DFT results

Q: What does r2SCAN give for intermetallic NbTaMo$_2$ (Fm$\bar{3}$m)?
A: The lowest Γ-point phonon frequency excluding acoustic modes (imaginary reported as negative) is 187.2 cm⁻¹, the λ$_{ep}$ is 0.273 and the electronic mean free path at T = 300 K is 15.69 nm.